DFT results

Calculations on a Fd3̄m ScNi₂(111)/Fm3̄m Ba₂MgWO₆(100) junction with r2SCAN+rVV10 (remark: this method failed a lab check: work of separation) yield a separation work of 2.70 J/m2. With r2SCAN+rVV10, we obtain for a Pnma Ni₂Ge(101)/I4/mmm Bi₂O₂Se(103) junction (remark: this method failed a lab check: work of separation) a separation work of 1.43 J/m2. With r2SCAN+rVV10, we obtain for CoAl(110)/WC-terminated W₂C(110) (ζ-Fe2N type) an ideal work of separation (W_sep) of 3.83 J/m2, a work of adhesion W_ad (at most 2γ_metal) of 3.83 J/m2, a contact angle of 64 degrees and an interfacial separation of 1.52 angstrom. With r2SCAN+rVV10, we obtain for Zr(0001) on Ta2Si(101) (CuAl2 structure) (remark: this method failed its lab check) an ideal work of separation (W_sep) of 4.16 J/m2, a work of adhesion W_ad (at most 2γ_metal) of 3.90 J/m2 and a contact angle of 0 degrees. With r2SCAN+rVV10, we obtain for F-43m InAs(110) on R-3c AlF3(11-20) a separation work of 0.54 J/m2, a closest atomic contact across the interface of 2.19 angstrom and an interface dipole barrier of -1.87 eV. Calculations on a P6₃/mmc Zr₂InN(0001)/Aem2 Bi₂TeO₅(100) junction with r2SCAN+rVV10 (remark: this method failed a lab check: work of separation) yield a separation work of 4.02 J/m2. Calculations on Pd(001)/YVO₄(100) (zircon type) with r2SCAN+rVV10 (remark: this method failed a lab check: a work of adhesion's change between two substrates) yield an ideal work of separation (W_sep) of 0.95 J/m2, a work of adhesion W_ad (at most 2γ_metal) of 0.95 J/m2 and a contact angle of 123 degrees. Calculations on a Fm3̄m LaP(100)/R3̄m RbSmO₂(0001) junction with r2SCAN+rVV10 yield a separation work of 0.24 J/m2, a closest atomic contact across the interface of 3.80 angstrom and an interface dipole barrier of 1.79 eV. Calculations on Sb(0001)/Nb₂O₅(100) (B-type pentoxide type) with r2SCAN+rVV10 (remark: this method failed a lab check: a work of adhesion's change between two substrates) yield an ideal work of separation (W_sep) of 0.32 J/m2, a work of adhesion W_ad (at most 2γ_metal) of 0.32 J/m2 and a contact angle of 86 degrees. With r2SCAN+rVV10, we obtain for a F4̄3m InP(110)/P4̄m2 AlGaAs₂(100) [zincblende (110)] junction a separation work of 1.93 J/m2, a closest atomic contact across the interface of 2.35 angstrom and an interface dipole barrier of -0.06 eV. With r2SCAN+rVV10, we obtain for a P6₃/mmc Ta₂GaC(0001)/P3̄m1 Li₂CeP₂(0001) junction (remark: this method failed a lab check: work of separation) a separation work of 2.15 J/m2. Calculations on a Fm3̄m TiC(100)/Pm3̄n V₃Sb(100) junction with r2SCAN+rVV10 yield a separation work of 2.89 J/m2, a closest atomic contact across the interface of 1.92 angstrom and a work function of the film minus that of the substrate of 1.11 eV. With r2SCAN+rVV10, we obtain for an Amm2 BaTiO₃(100)/Cmcm Sr₃Sn₂O₇(100) junction a separation work of 2.94 J/m2, a closest atomic contact across the interface of 1.91 angstrom and an interface dipole barrier of 2.41 eV. Calculations on Cmcm SnSe(010) on F-43m TiNiSn(100) with r2SCAN+rVV10 yield a separation work of 1.40 J/m2, a closest atomic contact across the interface of 2.38 angstrom and an interface dipole barrier of -0.04 eV. With r2SCAN+rVV10, we obtain for a Fm3̄m Pt(111)/Pnma NiSi(111) junction a separation work of 4.50 J/m2, a closest atomic contact across the interface of 2.25 angstrom and a work function of the film minus that of the substrate of 0.98 eV. With r2SCAN+rVV10, we obtain for Tl(0001)/PtSi(011) (MnP type) an ideal work of separation (W_sep) of 1.36 J/m2, a work of adhesion W_ad (at most 2γ_metal) of 0.94 J/m2, a contact angle of 0 degrees and an interfacial separation of 2.18 angstrom. With r2SCAN+rVV10, we obtain for a P3̄m1 La₂O₃(011̄1)/P2₁/c TaON(100) junction a separation work of 1.85 J/m2, a closest atomic contact across the interface of 1.86 angstrom and an interface dipole barrier of -2.09 eV. Calculations on Pd(111)/CaO(110) (rock salt type) with r2SCAN+rVV10 (remark: this method failed a lab check: a work of adhesion's change between two substrates) yield an ideal work of separation (W_sep) of 1.78 J/m2, a work of adhesion W_ad (at most 2γ_metal) of 1.78 J/m2 and a contact angle of 93 degrees. With r2SCAN+rVV10, we obtain for a Fm3̄m ErAs(100)/P4₁2₁2 Ti₅Si₄(001) junction a separation work of 1.71 J/m2, a closest atomic contact across the interface of 2.51 angstrom and a work function of the film minus that of the substrate of 0.54 eV. With r2SCAN+rVV10, we obtain for a P4̄m2 AlGaAs₂(100) [zincblende (110)]/I4̄ ZnGa₂Te₄(100) junction a separation work of 0.39 J/m2, a closest atomic contact across the interface of 2.58 angstrom and an interface dipole barrier of -0.17 eV. With r2SCAN+rVV10, we obtain for P-3m1 HfS2(0001) on F-43m GaSb(110) a separation work of 0.23 J/m2, a closest atomic contact across the interface of 3.49 angstrom and an interface dipole barrier of 0.70 eV. Calculations on a P6₃/mmc PtSb(101̄1)/P6₃/mmc YCuO₂(101̄0) junction with r2SCAN+rVV10 (remark: this method failed a lab check: work of separation) yield a separation work of 0.97 J/m2. Calculations on a P6/mmm YGa₂(0001)/Pm3̄m RuAl(111) junction with r2SCAN+rVV10 yield a separation work of 5.06 J/m2, a closest atomic contact across the interface of 2.50 angstrom and a work function of the film minus that of the substrate of -0.35 eV. Calculations on a Pnma PdSi(111)/F4̄3m GaSb(110) junction with r2SCAN+rVV10 (remark: this method failed a lab check: work of separation) yield a separation work of 1.34 J/m2. With r2SCAN+rVV10, we obtain for a P3̄m1 NiTe₂(0001)/F4̄3m BeS(110) junction (remark: this method failed a lab check: work of separation) a separation work of 0.28 J/m2. With r2SCAN+rVV10, we obtain for a P6₃/mmc Be(0001)/Pnma ZrPtGe(001) junction a separation work of 3.22 J/m2, a closest atomic contact across the interface of 2.11 angstrom and a work function of the film minus that of the substrate of 0.65 eV. With r2SCAN+rVV10, we obtain for a F4̄3m ZnS(110)/I4/mmm Tb₂O₂Te(101) junction a separation work of 0.71 J/m2, a closest atomic contact across the interface of 2.00 angstrom and an interface dipole barrier of 2.14 eV. With r2SCAN+rVV10, we obtain for an I4̄2d CuBSe₂(101)/I4/mmm Sr₂TiO₄(001) junction a separation work of 0.71 J/m2, a closest atomic contact across the interface of 1.91 angstrom and an interface dipole barrier of 2.19 eV. With r2SCAN+rVV10, we obtain for a P6₃/m Nb₃S₄(101̄0)/I4̄2d AgAlS₂(101) junction (remark: this method failed a lab check: work of separation) a separation work of 1.08 J/m2. Calculations on a Fd3̄m ScNi₂(111)/P6₃/mmc Ti₃SiC₂(0001) junction with r2SCAN+rVV10 yield a separation work of 4.59 J/m2 and a closest atomic contact across the interface of 2.20 angstrom. With r2SCAN+rVV10, we obtain for P-3m1 La2O3(0001) on P-3m1 CaMg2As2(0001) a separation work of 0.92 J/m2, a closest atomic contact across the interface of 2.03 angstrom and an interface dipole barrier of 0.05 eV. With r2SCAN+rVV10, we obtain for an I4̄ BPO₄(100)/Fm3̄m AgCl(110) junction a separation work of 0.22 J/m2, a closest atomic contact across the interface of 2.36 angstrom and an interface dipole barrier of -0.80 eV.